Calculated properties

[r2SCAN meta-GGA] Zn8N4HF3 in C222: theoretical band-gap energy = 1.69 eV
[HSEsol] AgCuAu2Sn2 in Cmme, (010) surface, 6.6 Å film: theoretical band-gap energy = 0.00 eV